[PBEsol] intermetallic TaPt2 [Immm]: lowest zone-center optical phonon frequency (negative if imaginary) = 109.4 cm^-1
[PET-MAD-S 1.6 (machine-learned potential)] W2ZnO4 (tungsten zinc oxide) [Fd-3m], biaxially strained by -0.75% in the (111) plane: volume per atom = 11.1 Å³/atom